Calculations on monoclinic Br4 Ge1 (P21/c) with r2SCAN+D4 yield a density of 3.74 g/cm³ and an energy above competing phases of -165 meV/atom. With r2SCAN, we obtain for hexagonal Mn1 Se1 (P63mc) a density of 4.44 g/cm³, an energy above competing phases of -201 meV/atom and a cohesive energy of 3.82 eV/atom. Experimentally, Mn1 Se1 (Fm-3m) has a density of 5.55 g/cm³ (288 K). Experimentally, Mn1 Se1 (α, Fm-3m) has a cohesive energy of 697.5 kJ/mol, or 3.615 eV per atom (298 K, mass spectrometry). Calculations on TbAsO4 (I41/amd) with PBE yield a density of 6.03 g/cm³ and an energy above competing phases of -220 meV/atom. With r2SCAN, we obtain for hexagonal Al1 Mg1 Th1 (P-62m) a density of 6.27 g/cm³, a cohesive energy of 3.96 eV/atom and a states at Fermi level of 0.85 per eV per atom. Calculations on Ir2Cu (P-6m2) with r2SCAN yield a density of 18.33 g/cm³, an energy above competing phases of 92 meV/atom, a cohesive energy of 5.96 eV/atom and a states at Fermi level of 0.73 per eV per atom. Calculations on K2NiF4-type Sr2CoO4 with r2SCAN+U yield a density of 5.38 g/cm³, an energy above competing phases of 11 meV/atom and a states at Fermi level of 0.09 per eV per atom. Calculations on tetragonal As2 Ge1 O5 (I-4) with PBE yield a density of 2.47 g/cm³, an energy above competing phases of 18 meV/atom and a cohesive energy of 4.49 eV/atom. Calculations on monoclinic Ag1 Mn1 O6 Te1 (C2) with PBE yield a density of 5.77 g/cm³, a cohesive energy of 4.03 eV/atom and a states at Fermi level of 0.22 per eV per atom. With r2SCAN, we obtain for Mn2Co2C (P4/mmm) a density of 7.08 g/cm³, a cohesive energy of 4.68 eV/atom and a states at Fermi level of 0.42 per eV per atom. Calculations on orthorhombic Bi1 Ca1 Na1 (Pnma) with r2SCAN yield a density of 4.56 g/cm³, an energy above competing phases of 34 meV/atom and a cohesive energy of 2.62 eV/atom. Calculations on orthorhombic B2 C1 N1 Na1 (Pmma) with r2SCAN yield a density of 2.24 g/cm³ and a cohesive energy of 5.81 eV/atom. Calculations on orthorhombic Co1 F1 O1 (P212121) with r2SCAN+U yield a density of 5.31 g/cm³ and an energy above competing phases of 196 meV/atom. With r2SCAN+D4, we obtain for trigonal BiCmCl6 (P-3) a density of 5.57 g/cm³ and an energy above competing phases of 9 meV/atom. Calculations on cubic Gd1 Lu1 Pd2 (Fm-3m) with r2SCAN yield a density of 10.79 g/cm³, an energy above competing phases of 38 meV/atom, a cohesive energy of 5.00 eV/atom and a states at Fermi level of 0.55 per eV per atom. With r2SCAN, we obtain for monoclinic F6 Li1 Mn2 (P21/c) a density of 3.73 g/cm³, an energy above competing phases of 1 meV/atom, a cohesive energy of 4.43 eV/atom and a states at Fermi level of 0.13 per eV per atom. Calculations on cubic Cl6 Cu1 Fe1 Rb2 (Fm-3m) with r2SCAN+U+rVV10 yield a density of 3.57 g/cm³. Calculations on MnRhAs (P4/nmm) with r2SCAN yield a density of 8.37 g/cm³, an energy above competing phases of 52 meV/atom, a cohesive energy of 4.31 eV/atom and a states at Fermi level of 0.46 per eV per atom. Calculations on orthorhombic Ba1 Se3 Zr1 (Pnma) with r2SCAN+rVV10 yield a density of 5.50 g/cm³, an energy above competing phases of 27 meV/atom and a cohesive energy of 5.20 eV/atom. With r2SCAN, we obtain for orthorhombic Ba2 In1 Se5 Y1 (Cmc21) a density of 5.30 g/cm³, an energy above competing phases of -4 meV/atom and a cohesive energy of 4.51 eV/atom. With r2SCAN, we obtain for Ni2CoO2(BO3) (P2/m) a density of 5.56 g/cm³, an energy above competing phases of 5 meV/atom and a cohesive energy of 5.45 eV/atom. With r2SCAN+U, we obtain for MnCr2O5 (C2/c) a density of 5.07 g/cm³. With r2SCAN, we obtain for orthorhombic In1 Ir1 S1 (Pmn21) a density of 10.15 g/cm³, an energy above competing phases of 74 meV/atom and a cohesive energy of 4.56 eV/atom. Calculations on trigonal O7 Tl4 V2 (P-3m1) with r2SCAN+U yield a density of 7.21 g/cm³ and an energy above competing phases of -18 meV/atom. In experiments on O7 Tl4 V2 (phase not stated), the density is 8.21 g/cm³ (292 K). With r2SCAN, we obtain for hexagonal Cl7 Ni1 P1 (P63) a density of 2.37 g/cm³, an energy above competing phases of 13 meV/atom and a cohesive energy of 2.75 eV/atom.